Calculated properties

compound  symmetry  case  theory  result
MgAgP  P4/nmm  -  PET-OMat-S (machine-learned potential)  Voigt–Reuss–Hill shear modulus 33.46 GPa; Young's modulus E in the Hill approximation 87.80 GPa; single-crystal elastic constant C11 137.5 GPa; single-crystal elastic constant C12 29.32 GPa; single-crystal elastic constant C13 61.41 GPa; single-crystal elastic constant C33 123.8 GPa
Cs2NiRhS4  #13  uniaxially strained by -1% along [010]  r2SCAN+rVV10  net magnetic moment μ 0.1 Bohr magnetons per atom
NbMn2Te6  #12  -1.6% biaxial strain parallel to (010)  rVV10  calculated electronic band gap 0.0 eV
Cu2InAlO4  #10  at 1.5 GPa  PBEsol  lowest optical-branch frequency at the BZ center (negative for an imaginary mode) 53.82 cm^-1